Computed values

[PBEsol] TiNbAlN (space group P-6m2), neutral Va_Ti, supercell size: 32 atoms: density of states within about 0.4 eV of the Fermi level = 0.449 states/eV per atom